Calculated properties

- lithium titanium fluoride (Li2TiF6) (P-31m), shear strain of +3.38% between the [0001] and [1-100] directions: GGA-PBEsol static k value 12.1
- ordered Cd0.6Zn0.4S0.6Se0.4 (R3m): GGA-PBEsol (remark: doubtful) static k value 10.2
- GaAl4N5 (Immm): GGA-PBEsol static k value 22.1
- rutile TiO2 (P42/mnm): GGA-PBEsol (remark: doubtful: two programs disagree under PBEsol) static k value 672.3; vs experiment: static permittivity = 85 (rutile, ceramic)
- LuSc3N2O3 (Cm): r2SCAN meta-GGA static k value 21.2
- rubidium potassium sodium phosphide (RbKNaP) (F-43m): GGA-PBEsol (remark: doubtful) static k value 19.4
- ScRhZn4 intermetallic (F-43m), -1.2% axial strain in the [001] direction: r2SCAN meta-GGA (remark: doubtful) static k value 54.0
- BaClBr (P4/nmm): r2SCAN meta-GGA static k value 7.4
- 6H hexagonal perovskite Ba3SrTa2O9: r2SCAN+D3(BJ) static k value 19.6
- beta-Al2TiO5 (Cmcm), +2.4% uniaxial strain along [010], other dimensions held: GGA-PBEsol static k value 15.5
- rubidium tantalum fluoride (RbTaF6) (Fm-3m), +2% axial strain in the [001] direction: GGA-PBEsol static k value 3.8
- RbCdF2Cl (P4mm): r2SCAN meta-GGA static k value 5.1